Computed values

Mo4MnGaSe8 (space group F-43m), -3% biaxial strain in the (111) plane, other dimensions held / BEEF-vdW / net magnetic moment μ: 0.29 μB/atom
In (indium) (space group No. 139) / DFT-r2SCAN / electronic DOS in a window of about ±0.2 eV centered on the Fermi energy: 0.389 states/eV per atom / average Fermi velocity: 16.68 10⁵ m/s